First-principles data

MnSiO3 (P21/c), at 300 K by r2SCAN+U => 3rd-order/2nd-order force ratio in percent for thermal displacements with classical statistics 14, Γ_4ph as a percentage of Γ_total for heat-carrying phonons 10, percent of lattice heat conduction due to interband phonon tunneling 18
Li2PtF6 (P42/mnm) by r2SCAN => hole Fröhlich parameter α_h 8.48, average LO phonon energy 64 meV
SrTiSi3O9 (P-6c2) by r2SCAN => highest infrared-active longitudinal optical mode frequency 1120 1/cm
TlAgV2O6 (C2/c) by r2SCAN => phonon free energy F_ph(50 K) 61 meV per atom, phonon free energy F_ph(100 K) 56 meV per atom, phonon free energy F_ph(200 K) 39 meV per atom, phonon free energy F_ph(298 K) 14 meV per atom, phonon free energy F_ph(600 K) -100 meV per atom, phonon free energy F_ph(1000 K) -306 meV per atom
MgSb2Se4 (C2/m), T = 300 K by r2SCAN+rVV10 => median mean free path of heat carriers 24 nm, median speed of heat-carrying phonons 1.8 km s⁻¹, median relaxation time τ of the heat carriers 12 ps
YWN3 (Cmcm) by r2SCAN => specific heat at constant volume at 298 K 0.289 J/(g K)
beta-Ag2CdI4 (I-42m) by r2SCAN+rVV10 => maximum phonon frequency 153 1/cm, highest long-wavelength LO phonon frequency ω_LO 153 1/cm, first moment of the normalized phonon density of states 80 1/cm, equivalent Debye temperature for the first phonon frequency moment 153 K, largest gap in the vibrational density of states (VDOS) 21 1/cm, energy of zero-point lattice vibrations 14.9 meV per atom
Ti2GeC MAX phase by r2SCAN => maximum phonon frequency 663 1/cm, first moment of the normalized phonon density of states 327 1/cm, equivalent Debye temperature for the first phonon frequency moment 627 K, largest gap in the vibrational density of states (VDOS) 195 1/cm, energy of zero-point lattice vibrations 60.8 meV per atom, specific heat at constant volume at 298 K 0.440 J/(g K); vs measured: Debye temperature = 625 K (211 MAX phase, calorimetric)
AgTe3 (Im-3m) by r2SCAN+rVV10 => Raman efficiency dS/dΩ of the most intense line 0 ×10⁻⁹ per cm per sr, Raman scattering efficiency dS/dΩ summed over all modes 0 ×10⁻⁹ per cm per sr
Y3O4Br (Cmcm), T = 300 K by r2SCAN => median mean free path of heat carriers 13 nm, median speed of heat-carrying phonons 2.5 km s⁻¹, median relaxation time τ of the heat carriers 5.7 ps
ZnIn2SeS3 (P1), electrons by HSE06+SOC => thermopower at 900 K for a doping level of 1e+18 cm⁻³ -439 uV/K, thermopower at 900 K for a doping level of 1e+19 cm⁻³ -247 uV/K, thermopower at 900 K for a doping level of 1e+20 cm⁻³ -93 uV/K
rhombohedral KNbO3 (R3m), holes by r2SCAN+SOC => thermopower at 600 K for a doping level of 1e+18 cm⁻³ 819 uV/K, thermopower at 600 K for a doping level of 1e+19 cm⁻³ 621 uV/K, thermopower at 600 K for a doping level of 1e+20 cm⁻³ 423 uV/K, thermopower at 600 K for a doping level of 1e+21 cm⁻³ 226 uV/K